First-principles data

According to DFT-r2SCAN, Co6Zn2CdSi3 (Cmmm) has a mean distance from Cd to its 14 nearest neighbours of 2.738 Å.

According to DFT-r2SCAN, CdZn3Hf2Mg2 (Fmmm) has a mean distance from Cd to its 14 nearest neighbours of 3.063 Å.